Calculated properties

HSE06 on r2SCAN geometries run on low-density amorphous structure of InGaZnO4 at 5.53 grams per cubic centimetre, H atom (of a hydroxyl; nearest O at 0.989 and 1.64 Å; its O has Zn at 1.87 Å (which has 4 O), Zn at 1.93 Å (4 O)) at interstitial H (charge +1; as a hydroxyl; nearest metals Zn at 2.4 Å, Zn at 2.5 Å, Zn at 2.7 Å, In at 3.1 Å and Ga at 3.4 Å) (remark: such values missed their lab check, which had only other elements; a learned potential made the glass; includes a lasting rearrangement of the glass) finished: ²H quadrupole coupling constant C_Q = 0.215 MHz, asymmetry η_Q of the quadrupole coupling tensor = 0.08